First-principles data

rev-vdW-DF2 gives a two-dimensional (2D) nanosheet of orthorhombic BN (space group #42) (2L) an ionization potential (IP) of 5.9 eV.
PBE gives a substitutional Bi impurity at the P site (BiP) (next to 2 Al and 2 Ga) in tetragonal ordered In0.25Ga0.25Al0.5P (space group #115) (Bi doping level: 12.5%) a unit-cell parameter a of 4.048 Å, a lattice constant c of 11.44 Å, an average distance from the dopant site to its 4 nearest neighbors of 2.663 Å and a relative variation of the volume per atom of 5.778 %.
PBE+D3(BJ) predicts that a two-dimensional (2D) nanosheet of monoclinic ordered Sb2Se1.5Te1.5 (space group #12) (1 monolayer) has an ionization potential (IP) of 5.1 eV.
optB88-vdW predicts that rhombohedral ordered ZnS0.8Se0.2 (space group #160) has an average electron effective mass of 0.16 mₑ.
HSE06@PBE predicts that a (100) slab of tetragonal KMgSb (space group #129) (slab thickness = 9.7 Å) has an ionization potential (IP) of 3.9 eV.
PBEsol gives trigonal TaNbC (space group #156) a B0 of 254 GPa.
r²SCAN predicts that Ge substituting for Al in wurtzite AlAs (space group P63mc) (1 in 18) has a unit-cell parameter a of 4.016 Å, a lattice constant c of 6.585 Å, an average distance from the dopant site to its 4 nearest neighbors of 2.529 Å and a relative variation of the volume per atom of 0.534 %.
PBEsol gives a neutral vacant C site (VC) (site 2 of 4) in trigonal NbSi3C4 (space group #156) (32-atom simulation cell, with respect to the elemental phases) an energy of formation of 2.3 eV.
PBEsol gives Ge substituting for As (next to 1 As, 2 Ni and 1 Pt) in NiPtAs4 (space group P21/c) (1 in 16) a unit-cell parameter a of 5.847 Å, a lattice parameter b of 5.854 Å, a lattice constant c of 5.858 Å, an average distance from the dopant site to its 4 nearest neighbors of 2.456 Å and a relative variation of the volume per atom of 0.048 %.
LDA predicts that a (11-20) slab of rhombohedral PbSi7 (space group #160) (slab thickness = 9.9 Å) has an electron work function of 4.7 eV.
PBEsol predicts that a (110) slab of cubic Rb2NiF6 (space group #225) (slab thickness = 5.9 Å) has a theoretical minimum direct energy gap of 1.767 eV.
LDA gives a neutral vacant Pb site (VPb) (site 1 of 3) in tetragonal MgPb3O4 (space group #99) (32-atom simulation cell, with respect to the elemental phases) (remark: doubtful: it includes the strain energy of another functional's geometry) an energy of formation of 4.6 eV.
PBEsol gives a (100) slab of monoclinic NaN3 (space group #12) (slab thickness = 17.7 Å) a CBM depth below vacuum of 1.5 eV.
PBE gives a (10-11) slab of epsilon-In2S3 (slab thickness = 8.2 Å) a theoretical band-gap energy of 1.4 eV. In the lab, bulk In2S3 (β, I41/amd) shows a band gap of 2.0 eV.
PBEsol predicts that a (100) slab of orthorhombic Cu2NiSn (space group #59) (slab thickness = 8.6 Å) has an avg. NN distance rNN of 2.553 Å, an extent of the slab's atomic coordinates along the surface normal of 6.868 Å and a shortest interatomic contact of 2.527 Å.
PBEsol predicts that VW (space group Pm-3m) has an average DOS within approximately ±0.4 eV of the Fermi level of 0.768 states/eV per atom, an orientationally averaged unscreened plasma frequency of 7.872 eV, a product of resistivity and electron mean free path, averaged over directions of 5.873 10⁻¹⁶ Ω m² and a ΔE_mix vs. Im-3m V and Im-3m W of -83.07 meV/atom.